Calculations on the (100) surface of TiNbO4 in I-4m2 (7.8 Å film) with DFT-PBEsol yield a workfunction of 3.84 eV. Calculations on the (0001) surface of TiTa2 in P-3m1 (14.1 Å film) with vdW-DF2 yield a workfunction of 3.49 eV. Calculations on a nanosheet of Nb2CS2 with DFT-PBEsol yield a workfunction of 5.56 eV. Calculations on MgFe2O3(0 0 1) surface in I4/mmm (slab thickness = 6.4 Å) with DFT-PBEsol yield a workfunction of 3.17 eV.